Simulation summary

## Sc$_{2}$CO (space group R$\bar{3}$m, no. 166)
HSE06 results
heat of formation: -1.97 eV per atom

## TaPt (space group P4/nmm, no. 129)
EAM (force field) results
remark: doubtful: it relaxed to a cell whose proportions differ from the given one's by over 8%
softest optical mode frequency at q = 0 (negative if unstable): 91.40 cm⁻¹

## Ca$_{3}$SnF$_{2}$ (space group Cmcm, no. 63)
PBEsol results
remark: doubtful
ε(0): 24.5

## B1 PbSe, +5.4% shear strain between [001] and [110]
optB88-vdW results
remark: without LO-TO splitting
highest-frequency Γ mode without LO–TO splitting: 54 cm⁻¹
lab value: unstrained PbSe (Fm-3m): zone-centre TO phonon = 44 cm⁻¹ (300 K)

## Nb$_{3}$W (space group Pm$\bar{3}$n, no. 223)
optB88-vdW results
near-Fermi-level density of states (DOS, window half-width ≈ 0.2 eV): 1.239 states/eV per atom

## ordered Ga$_{0.75}$Al$_{0.25}$N (space group R3m, no. 160), -0.8% uniaxial strain along [11-20]
HSE06 results
cell volume per atom: 11.1 Å3/atom

## HgGeF$_{6}$ (space group R$\bar{3}$, no. 148)
PBEsol results
modulus of rigidity (Hill average): 11.99 GPa
isotropic Young's modulus in the Voigt–Reuss–Hill (VRH) scheme: 30.38 GPa
stiffness matrix element C11: 34.63 GPa
stiffness matrix element C12: 5.86 GPa
stiffness matrix element C13: 19.78 GPa

## MgCuGa (space group I4mm, no. 107)
MACE-MPA-0 (machine-learned potential) results
remark: doubtful: it relaxed to a cell whose proportions differ from the given one's by over 8%
heat of formation: -0.11 eV per atom

## Cs2TlIrCl6 (space group Fm-3m)
MACE-MPA-0 (machine-learned potential) results
heat of formation: -1.35 eV per atom

## SrAg2Se2 (space group P-3m1)
LDA results
softest optical mode frequency at q = 0 (negative if unstable): 50.34 cm⁻¹

## Ni2Ga2Al (space group P-3m1)
optB86b-vdW results
near-Fermi-level density of states (DOS, window half-width ≈ 0.2 eV): 0.273 states/eV per atom

## Mg$_{2}$HgZn$_{5}$Se$_{8}$ (space group P3m1, no. 156), +3% uniaxial strain along [11-20]
r2SCAN results
remark: without LO-TO splitting
highest-frequency Γ mode without LO–TO splitting: 333 cm⁻¹

## CaMg$_{5}$As$_{4}$ (space group P$\bar{3}$m1, no. 164), -4.5% biaxial strain in the (10-10) plane, other dimensions held
HSE12 results
calculated direct band gap: 2.575 eV
elastic strain energy: 40.82 meV atom⁻¹
mean in-plane stress (negative in compression): -7.234 GPa

## CsRbGeCl$_{4}$ (space group I4mm, no. 107), -1% uniaxial strain along [110]
r2SCAN results
softest optical mode frequency at q = 0 (negative if unstable): -112.8 cm⁻¹

## Al1 Cd1 Ir4 Si2 Sr4 (space group I4mm)
PET-OMat-S (machine-learned potential) results
softest optical mode frequency at q = 0 (negative if unstable): 65.47 cm⁻¹

## HfScB$_{4}$ (space group P6/mmm, no. 191)
PBEsol results
remark: doubtful: two programs disagree under PBEsol
phonon-limited resistivity along the c axis at room temperature: 7.588 micro-ohm cm

## Hf3Pb (space group Cmcm)
SevenNet-0 (machine-learned potential) results
remark: doubtful
cell volume per atom: 22.5 Å3/atom

## GaGePb (space group R$\bar{3}$m, no. 166)
MACE-MPA-0 (machine-learned potential) results
heat of formation: 0.22 eV per atom

## KAgH3 (space group I4/mmm)
WC results
remark: doubtful: the result may owe much to the strain of another method's geometry
calculated band-gap energy: 0.87 eV

## Pb$_{7}$SnS$_{8}$ (space group Fm$\bar{3}$m, no. 225)
r2SCAN0 results
calculated band-gap energy: 1.12 eV

## Nb$_{2}$Ni$_{3}$ (space group Immm, no. 71)
PBEsol results
bulk modulus B$_{0}$: 216 GPa

## Cs$_{2}$TeO$_{3}$ (space group P321, no. 150)
MACE-MPA-0 (machine-learned potential) results
heat of formation: -1.65 eV per atom

## TaWMo$_{2}$N$_{4}$ (space group P$\bar{3}$m1, no. 164)
r2SCAN-L results
near-Fermi-level density of states (DOS, window half-width ≈ 0.2 eV): 0.345 states/eV per atom

## Rh2O3(II)-type Ga$_{2}$O$_{3}$, -0.5% biaxial strain in the (010) plane
HSE06 results
softest optical mode frequency at q = 0 (negative if unstable): 138.6 cm⁻¹